clean Ru(0001) vs. methylated amorphous SiO2 as a proxy for SiOCH, with Si-CH3 and OH densities of 2.8 and 1.4 nm⁻², initial uptake of RuO4 after the inhibitor 1,2,4-triazole (100 Pa; a layer with a one-molecule gap in each cell wherever it stays), precursor supplied at 10 Pa by transition-state theory on optB88-vdW//r2SCAN+rVV10 (no better than guessing on published processes) (remark: r2SCAN+rVV10 missed its lab check on sticking probabilities; first steps on ideal surfaces, not a film's selectivity; one patch of a glass that a learned potential made; the slab may have a lower form; this approach missed its lab check on selectivity; uptake on Ru(0001) may be too high; uptake on SiOCH may be too low) -> orders of magnitude by which uptake on Ru(0001) is faster than on SiOCH at 150 °C 12.0, orders of magnitude by which uptake on Ru(0001) is faster than on SiOCH at 250 °C 10.5, orders of magnitude by which uptake on Ru(0001) is faster than on SiOCH at 350 °C 9.5